DFT results

Q: What does MACE-MPA-0 (machine-learned potential) give for MgAu5As in P4/mmm?
A: The bulk modulus is 91 GPa.

Q: What does HISS give for PtSrBa in No. 107?
A: The calculated electronic band gap is 0.00 eV.

Task: estimate the r²SCAN+D3(BJ) result for wurtzite BeO in No. 186 (remark: without LO-TO splitting).
Answer: highest Γ-point phonon frequency 905 cm-1
As measured, it has a highest zone-centre phonon of 1097 cm⁻¹ (bromellite, Raman).

Task: estimate the MACE-MPA-0 (machine-learned potential) result for Bi₂Sr₂O₂S₃ in No. 12 (remark: without LO-TO splitting).
Answer: highest Γ-point phonon frequency 577 cm-1

Q: What does HSEsol give for Mo₃Nb₂Ta in No. 10?
A: The density of states N(E) averaged over approximately EF ± 0.4 eV is 0.594 states/eV per atom.

Task: estimate the r²SCAN+D3(BJ) result for 3R-InSe.
Answer: volume per atom 29.6 Å3/atom

Task: estimate the GGA-PBEsol result for GaSrPO in No. 156.
Answer: mh* (harmonic average over directions) 0.254 m₀, VRH shear modulus G 39.85 GPa, Young's modulus (Voigt–Reuss–Hill average) 101.4 GPa, elastic tensor component C11 146.8 GPa and elastic tensor component C12 49.30 GPa

Task: estimate the HSE06 result for ordered HgS₀.₇₅Se₀.₂₅ in No. 139.
Answer: calculated electronic band gap 0.00 eV